When CuInOS (Pmm2) (on the lattice of NaInOS) is calculated with HSE, the theoretical energy band gap is 0.0 eV.
When Mg5Cd3S8 (P222) is calculated with GGA-PBE, the theoretical energy band gap is 2.4 eV.